Computed values

* CaHg3O2 (space group C2/m, No. 12): DFT-HSE06 calculated energy band gap 1.0 eV
* Ca6La14Sn7GeO42 (space group R3, No. 146): DFT-HSE06 calculated energy band gap 3.9 eV
* BaTeSe (space group Cc, No. 9): DFT-HSE06 calculated energy band gap 1.2 eV
* MgCdBe2Te4 (space group I-42m, No. 121): DFT-HSE06 calculated energy band gap 2.9 eV
* Na2SO4 (space group P6222, No. 180): DFT-HSE06 calculated energy band gap 6.4 eV
* H2BPO5 (space group P1, No. 1): r²SCAN+rVV10 calculated energy band gap 7.3 eV
* MoPo2O7 (space group Pmn21, No. 31): DFT-HSE06 calculated energy band gap 4.3 eV
* BaThRh2 (space group Pmmn, No. 59): DFT-r2SCAN calculated energy band gap 0.0 eV